Simulation summary

Compound  Space group  System  Theory  Phonon-limited resistivity at 300 K [μΩ cm]
TiPtAl$_{2}$  P4/mmm  -  PBEsol  23.5
ScTi$_{3}$N$_{4}$  Cmmm  -  PBEsol  18.4
CoAl7  P2/m  -  PBEsol  14.2
HfTaW$_{4}$  Cmmm  keeping the TiTaW$_{4}$ lattice  PBEsol  5.3
Sc$_{2}$SeTe  R$\bar{3}$m  -  PBEsol  55.1
Y4Zr  I4/m  -  PBEsol  54.3
MoVRuC  P$\bar{3}$m1  -  r²SCAN  41.8
CaCu$_{2}$GaGe  I4mm  -  PBEsol  19.0
SrYPt$_{2}$  Amm2  keeping the CaYPt$_{2}$ lattice  r²SCAN  14.6
SrCu$_{2}$GeP  I4mm  keeping the SrPd$_{2}$GeP lattice  PBEsol  25.7
PdZn$_{3}$  P6$_{3}$/mmc  -  r²SCAN  7.5
WMoC2  Amm2  -  r²SCAN  10.6
CaZnGeH  P4/nmm  keeping the CaNiGeH lattice  r²SCAN  16.9
WVC$_{2}$  P$\bar{6}$  -  r²SCAN  50.8
YScCTe  P$\bar{3}$m1  keeping the YScCSe lattice  PBEsol  31.3
NbPt3  I4/mmm  -  r²SCAN  16.4